{"formula": "amorphous InGaZnO4 (a-InGaZnO4)", "case": "O atom (bonded to 3 In; 3.34 Å from the defect) at interstitial H (charge +1; as a hydroxyl; nearest metals Ga at 2.5 Å, In at 2.7 Å, In at 2.8 Å, Ga at 3.1 Å and In at 3.1 Å)", "xc": "HSE06 on r²SCAN geometries", "remark": "such values missed their lab check; a learned potential made the glass", "nuclear quadrupole coupling constant C_Q of ¹⁷O [MHz]": 5.17}